Computed values

MoP6 (P2/m) by GGA-PBE => volume 16.7 Å3/atom